{"compound": "tantalum nickel arsenide TaNiAs", "space_group": "Pnma", "method": "r²SCAN", "width of the photon-energy interval showing hyperbolic behaviour [eV]": 0.00, "C* value in CIELAB colour space": 3, "L* value": 75, "colour coordinate a*": 1, "b* value": 2, "minimum plasma energy over polarizations [eV]": 2.22}
{"compound": "pyrochlore Ta2Cd2O7", "method": "HSE06", "lattice thermal conductivity along the a axis at 300 K from the Boltzmann transport equation with HSE06 [W/m·K]": 1.96, "HSE06 phonon thermal conductivity in the b direction at 300 K from Boltzmann transport theory [W/m·K]": 1.96, "HSE06 lattice thermal conductivity κ_lat in the c direction at 300 K from the phonon Boltzmann equation [W/m·K]": 1.96, "κ-weighted median phonon MFP (HSE06, BTE, 300 K) [nm]": 1.7, "average lattice thermal conductivity without isotope scattering at 300 K from the Boltzmann transport equation using HSE06 [W/m·K]": 1.96, "proportion of heat-carrying phonon scattering due to 4-phonon interactions at 300 K (Peierls-Boltzmann equation, HSE06 hybrid functional) [%]": 27.1}
{"compound": "BeAg2SiSe4", "space_group": "I-4", "method": "r²SCAN", "bulk elastic modulus [GPa]": 62}
{"compound": "strontium calcium uranium oxide Sr2CaUO6", "space_group": "P21/c", "method": "r²SCAN", "calculated VBM–CBM gap [eV]": 2.5}
{"compound": "strontium bismuth telluride SrBi2Te4", "space_group": "R-3m", "method": "derived from AMSET without the carriers' screening of phonons (r2SCAN's bands fitted to HSE06's, with spin-orbit coupling), and from the phonons' Boltzmann equation (r2SCAN+rVV10)", "n-type zT_max at 900 K with κ_lat extrapolated from 300 K": 0.399}
{"compound": "Sc3PbC", "space_group": "Pm-3m", "method": "r²SCAN", "formation energy from the elements [eV per atom]": -0.8}
{"compound": "strontium platinum boride SrPt2B", "space_group": "P6222", "method": "r2SCAN, for the best-conducting or the mean polarisation", "remark": "above a zero of ε1 at 2.11 eV that is too damped to count", "energy ħω_pl of the lowest plasma resonance (highest-conductivity or mean polarisation) [eV]": 7.93}
{"compound": "copper vanadium oxide CuV2O6", "space_group": "P-1", "method": "HSEsol", "formation energy from the elements [eV per atom]": -2.1}